Computed values

At the r2SCAN level, NiIr5Ga4 in P4/mmm shows an avg. Bader charge (Ni) of 0.40 e, an avg. Bader charge (Ir) of -0.79 e and an avg. Bader charge (Ga) of 0.89 e. According to r2SCAN, LaZnAsN in P63mc, No. 186 has a magnetic moment of 0.09 μB per atom. At the r2SCAN level, Ca2Ni3Zn in P63/mmc, No. 194 shows an ε_2^inter(0.5 eV) of 93, an ε_2^inter(0.75 eV) of 51, an ε_2^inter(1 eV) of 34, an ε_2^inter(1.25 eV) of 32, an ε_2^inter(1.5 eV) of 24 and an ε_2^inter(2 eV) of 17. At the r2SCAN level, Sc4Pt2Zn5 in P2/m shows an avg. Bader charge (Sc) of 1.55 e, an avg. Bader charge (Pt) of -1.67 e and an avg. Bader charge (Zn) of -0.57 e. According to r2SCAN, K2Zn2Be2Si3O11 in Imma has an O 2p orbital occupancy per atom of 5.2 and a barycentre of the filled part of the O 2p band referenced to the valence band edge E_v of -2.70 eV. According to r2SCAN, Gd2TiO5 in Pnma, No. 62 has a magnetic moment of 0.00 μB per atom. According to r2SCAN, Y3Ir2PtIn2Sn in Amm2, No. 38 has a 5p-projected local density of states at the Fermi level per eV per tin atom of 0.63. At the r2SCAN level, Zr2Pd2Zn in P4/mbm, No. 127 shows a V_zz at the Zr nucleus of -5.48 ×10²¹ V/m², a quadrupole asymmetry parameter for zirconium of 0.39, a size of the Zr NMR quadrupolar coupling C_Q of 23.3 MHz, a highest NQR transition frequency for Zr of 6.80 MHz, a V_zz at the Pd nucleus of 10.4 ×10²¹ V/m² and a quadrupole asymmetry parameter for palladium of 0.17. At the r2SCAN+rVV10 level, CrTeS in P3m1 shows a magnetization of 0.45 T and a spin polarization ratio at the Fermi level of 43 %. According to r2SCAN, Cd(SO2)2(AsF6)2 in Fdd2, No. 43 has a K_0 of 16 GPa. At the r2SCAN level, YPt2Zn3 in P6/mmm shows an unscreened intraband plasma energy of 6.36 eV, a minimum unscreened plasma energy over polarizations of 5.16 eV, a ħω of the lowest plasmon of 7.43 eV, a Q_LSP (−ε′/ε″) at 633 nm of 1.4, a solar absorptance of an opaque sample of 32 % and a visible light transmittance of a 10 nm film of 49 %. At the r2SCAN level, Y3CrS6 in Pnnm shows a magnetization of 0.17 T. At the r2SCAN+rVV10 level, Cs2TlInCl4 in P2/m, No. 10 shows a nearest-neighbour bond length d(In–Cl) of 3.21 Å, a nearest-neighbour bond length d(Tl–Cl) of 3.22 Å and a nearest-neighbour bond length d(Cs–Cl) of 3.42 Å. According to r2SCAN, Nb2ZnIn in I4/mmm, No. 139 has a bare plasma frequency ω_pl of 5.06 eV, a v_F,rms of 7.02 ×10⁵ m/s, a product of resistivity and mean free path of 14.6 ×10⁻¹⁶ Ω m², a smallest intraband plasma frequency of 3.73 eV, a maximum Drude plasma frequency of 5.61 eV and a ρλ product along the best axis of 12.4 ×10⁻¹⁶ Ω m². At the r2SCAN shifted to the HSE06 gap level, SrHfTeO6 in P-31c, No. 163 shows a n_o(589 nm) of 1.87 and a refractive index at 589 nm for light polarized along c of 1.78. At the r2SCAN+rVV10 level, K2NaLiI4 in Imma, No. 74 shows a K 3p orbital occupancy per atom of 6.0, a barycentre of the filled part of the K 3p band referenced to the valence band edge E_v of -12.45 eV, an I 5p orbital occupancy per atom of 5.7 and a barycentre of the filled part of the I 5p band referenced to the valence band edge E_v of -0.86 eV.